Calculated properties

1. 3C-silicon carbide in #216: r²SCAN+rVV10 (remark: doubtful: it includes the strain energy of another functional's geometry) relative energy vs. the P3m1 polymorph -0.21 meV atom⁻¹
2. zinc-blende Si0.5Ge0.5: PW91 (remark: doubtful: it includes the strain energy of another functional's geometry) relative energy vs. the P3m1 polymorph -1.90 meV atom⁻¹